First-principles data

Compound, Space group, System, measured, Method, Remark, Computed band-gap energy [eV]
YSc2N3, Immm, +1% uniaxial strain along [100], -, HSEsol, -, 0.84
ordered MoS0.25Se1.75, "Pm, monoclinic", -2% uniaxial strain along [100], -, GFN1-xTB (tight binding), doubtful: it relaxed to a cell whose proportions differ from the given one's by over 8%, 1.04
ordered KBr0.5I0.5, "P4/mmm, tetragonal", +2.25% shear strain between [100] and [001], -, WC, -, 3.03
ZrN, "P63/mmc, hexagonal", +0.5% uniaxial strain along [0001], "unstrained ZrN (NaCl type, Fm-3m): band gap 0 eV (a metal, no gap)", AM05, -, 0.00